Calculated properties

With HSE06, we obtain for ZrTi3O8 (space group Cm) a volume of 13 Å³ per atom.
Calculations on ordered Hf0.25Zr0.5Ti0.25S2 (space group No. 3) with rev-vdW-DF2 yield a volume of 21 Å³ per atom.
With PET-MAD-S 1.6+D3(BJ) (machine-learned potential), we obtain for Cs3ClBr2 (space group No. 164) a volume of 45 Å³ per atom.
With PBEsol, we obtain for Ti2V2Mn (space group No. 139) a volume of 14 Å³ per atom.